Within r2SCAN, an In atom (bonded to 5 O and 1 H; to 5 O without the defect; 1.92 Å from the defect) at interstitial H (charge -1; as H on metal; nearest metals In at 1.9 Å, In at 1.9 Å, Ga at 3.2 Å, Ga at 3.2 Å and Zn at 3.3 Å) in InGaZnO$_4$ (amorphous, low density, 4.75 g/cm³) (remark: not checked against measurements; a learned potential made the glass; usually not the lowest form at this charge; includes a lasting rearrangement of the glass; without the cell's charged background, about 0.2 eV higher per unit of positive charge; with the core hole its sign may differ) is found to have an initial-state contribution to the In 1s binding energy shift from the average over In atoms in the defect-free film of -0.39 eV and a change in the atom's initial-state In 1s binding energy on introducing the defect of -0.41 eV.